DFT results

Compound & Symmetry & System & Functional & Remark & Result \\
\hline
Ag₃PdF₈ & R-3m, rhombohedral & (01-12) face, a half-occupied layer of Ag termination above F & r2SCAN & - & surface energy γ 0.51 J/m^2 \\
Sr4FeSbO8 & Cmmm & (110) surface, ending in half a plane of Fe over Sr, from the bulk band edges & r2SCAN+U & - & electron affinity (EA) 1.25 eV \\
HgZnSe (Hg fraction 0.743) & F-43m, cubic & random-alloy phase & r2SCAN+rVV10 & - & average Hg–Se nearest-neighbor distance 2.66 Å; average Zn–Se nearest-neighbor distance 2.46 Å \\
rutile tin(IV) oxide & - & vacancy-mediated Y diffusion on the Sn sublattice, charge state -5 & HSE06 & r2SCAN's barrier changed by -0.40 eV from the smaller supercell to the larger, so it may not be converged in the cell's size; The guest and the vacancy have formal charges of one sign, so they may repel, and be kept together only by the definition; r2SCAN's value in the smaller cell, where this and the later corrections are taken, differs from the larger cell's by 0.40 eV; this method missed its lab check & migration energy Em for 3D transport 2.44 eV \\